Formula & Space group & Functional & Remark & Mixing energy relative to ZnHfO3 and ZnSnO3 in the Pnma structure [meV/atom] \\
\hline
Zn2HfSnO6 & P21/c & DFT-PBEsol & doubtful: the cell and its end members may not have kept one structure & 0.463 \\